{"formula": "melt-quenched amorphous AlHfO (atomic ratio Al:Hf:O = 25:12.5:62.5)", "case": "vanadium replacing hafnium, mean over sites", "xc": "HSE06", "remark": "this method missed its lab check; a learned potential made the glass; often inside a band", "Et − EV, vertical transition -1 → -2 [eV]": 6.06, "vertical transition level (-1 → -2), depth below the conduction band minimum [eV]": -0.33}
{"formula": "melt-quenched amorphous GaO (atomic ratio Ga:O = 40:60)", "case": "platinum replacing gallium, mean over sites", "xc": "HSE06", "remark": "this method missed its lab check; a learned potential made the glass", "Et − EV, vertical transition -3 → -2 [eV]": 2.37, "vertical transition level (-3 → -2), depth below the conduction band minimum [eV]": 1.38}